First-principles data

- C10H14B2Cl4N2O4Pd (P-1, no. 2): r²SCAN+rVV10 electron density of states mass 1.9 m_e, effective density of conduction states at 300 K 6.4e+19 per cm³, distance to the next conduction band 0.64 eV, hole mass 13 m_e, hole density of states mass 13 m_e, effective density of valence states at 300 K 1.2e+21 per cm³
- RuPrGe (P4/nmm, no. 129): DFT-r2SCAN field gradient Vzz (Ru) 3.07 ×10²¹ V/m², field gradient's asymmetry (Ru) 0.00, quadrupole coupling size (Ru) 34.2 MHz, highest NQR line (Ru) 10.3 MHz, field gradient Vzz (Ge) -0.67 ×10²¹ V/m², field gradient's asymmetry (Ge) 0.00
- SnLaRbS4 (P21/m, no. 11): r²SCAN+rVV10 electrons per atom (filled shells, Rb 4p) 6.0, band centre from the valence band top (filled shells, Rb 4p) -10.11 eV, electrons per atom (filled shells, La 5d) 1.7, electrons per atom (filled shells, La 4f) 0.2, band centre from the valence band top (filled shells, La 4f) -1.29 eV, electrons per atom (filled shells, Sn 5s) 1.1
- RbCuAl(PO4)2 (P21/c): DFT-r2SCAN log moment slope with log volume 0.07, hydrostatic bulk modulus 60.8 GPa
- Au5Pd5Sc2 (C2/m, no. 12): DFT-r2SCAN elastic constant (C44) 61.9 GPa, elastic constant (C55) 49.3 GPa, elastic constant (C66) 72.0 GPa, elastic constant (C15) -4.2 GPa, elastic constant (C25) 4.5 GPa, elastic constant (C35) -8.8 GPa
- Li2PbGeBr6 (R3): r²SCAN+rVV10 electron density of states mass 5.1 m_e, effective density of conduction states at 300 K 2.9e+20 per cm³, distance to the next conduction band 0.03 eV, hole mass 1.3 m_e, hole density of states mass 1.3 m_e, effective density of valence states at 300 K 3.6e+19 per cm³
- copper(II) orthophosphate (Cu3(PO4)2) (P21/c, no. 14): DFT-r2SCAN effective density of valence states at 300 K 1e+21 per cm³, distance to the next valence band of its spin 0.00 eV, distance to the valence top of the other spin 0.01 eV
- RuSbTe (P21, no. 4): DFT-r2SCAN calculated band gap 0.94 eV [expt.: RuSbTe (P21/c): band gap = 0.5 eV (thermal gap, from data above 500 K, resistivity vs temperature)]